Simulation summary

SevenNet-0 (machine-learned potential) predicts that Al5InN6 in P-3m1 (+5.4% shear strain between [1-100] and [0001]) has an energy difference ΔE with respect to the unstrained lattice of 11.39 meV/atom and a tangential stress of 7.441 GPa.
DFT (LDA) predicts that wurtzite SiGe in P63mc (+2% uniaxial strain along [1-100], other dimensions held) has an energy difference ΔE with respect to the unstrained lattice of 4.474 meV/atom and an axial stress under uniaxial loading (tensile positive) of 3.433 GPa.
DFT (PBEsol) predicts that D019 trititanium aluminide (-2.25% biaxial strain in the (0001) plane, other dimensions held) has an energy difference ΔE with respect to the unstrained lattice of 16.71 meV/atom and a ⟨σ∥⟩ (tension positive) of -7.245 GPa.
MACE-MPA-0 (machine-learned potential) gives La2YLuO6 in P2_1/c (+1% biaxial strain in the (001) plane) an energy difference ΔE with respect to the unstrained lattice of 2.203 meV/atom and a ⟨σ∥⟩ (tension positive) of 2.313 GPa.
vdW-DF-C09 predicts that LaScB2O6 in R-3 (-1.5% uniaxial strain along [11-20]) has an energy difference ΔE with respect to the unstrained lattice of 0.940 meV/atom and an axial stress under uniaxial loading (tensile positive) of -2.087 GPa.
GFN1-xTB (tight binding) gives Ga2Al3P3As2 in R3m (-1.5% biaxial strain in the (0001) plane) an energy difference ΔE with respect to the unstrained lattice of 4.616 meV/atom and a ⟨σ∥⟩ (tension positive) of -2.300 GPa.
GFN1-xTB (tight binding) gives Ga2PAs in P-4m2 (+1% biaxial strain in the (100) plane, other dimensions held) an energy difference ΔE with respect to the unstrained lattice of 2.088 meV/atom and a ⟨σ∥⟩ (tension positive) of 1.424 GPa.
DFT (LDA) gives PbSn in R-3m (-1.5% biaxial strain in the (10-10) plane) (remark: doubtful) an energy difference ΔE with respect to the unstrained lattice of 1.876 meV/atom.
MACE-MPA-0 (machine-learned potential) gives Sr3HfTi2O9 in Cmmm (-2% biaxial strain in the (001) plane) an energy difference ΔE with respect to the unstrained lattice of 12.32 meV/atom and a ⟨σ∥⟩ (tension positive) of -8.002 GPa.
optB88-vdW gives ZrTiN2I2 in Pmm2 (-1.6% uniaxial strain along [100]) an energy difference ΔE with respect to the unstrained lattice of 2.773 meV/atom and an axial stress under uniaxial loading (tensile positive) of -2.408 GPa.
DFT (PBEsol) gives ZnS in P63mc (-0.75% uniaxial strain along [0001]) an energy difference ΔE with respect to the unstrained lattice of 0.490 meV/atom and an axial stress under uniaxial loading (tensile positive) of -0.869 GPa.
PBE+D3 gives In2GaP2As in Imm2 (+1.5% biaxial strain in the (001) plane) an energy difference ΔE with respect to the unstrained lattice of 3.207 meV/atom and a ⟨σ∥⟩ (tension positive) of 1.283 GPa.